First-principles data

Within r²SCAN, Zn₃BeS₄ in I-42m (temp. 600 K) is found to have an a-axis lattice thermal conductivity of a single 100 nm grain of 4.0 W/mK, a lattice contribution to the thermal conductivity along b within one grain of size 100 nm of 4.0 W/mK and a c-axis lattice thermal conductivity of a single 100 nm grain of 3.7 W/mK.